Computed values

| crystal | symmetry | case | functional | remark | surface energy γ [J/m2] |
|---|---|---|---|---|---|
| LaAl3Sn2O8 | Pn-3m | (111) facet | r2SCAN | may be polar | 1.1 |
| MgFeRhO4 | Imma | (001) surface | r2SCAN+U | may be polar | 1.6 |
| Y2Cu3Zn8Al6 | R-3m | (11-20) facet | PBEsol | - | 1.3 |
| Rb2Sn2O3 | P42/nnm | (111) facet | r2SCAN | perhaps lowered by a distortion | 0.5 |
| Ca2OCl2 | Ibam | (110) facet | r2SCAN | - | 0.5 |
| SrAg2Sn2 | I4/mmm | (104) surface | r2SCAN | - | 0.7 |
| P2O5 (phosphorus(V) oxide) | C2/c | (010) facet | r2SCAN | - | 0.7 |
| Zr3W3Sb4Te10 | R3m | (11-20) facet | r2SCAN+rVV10 | - | 1.2 |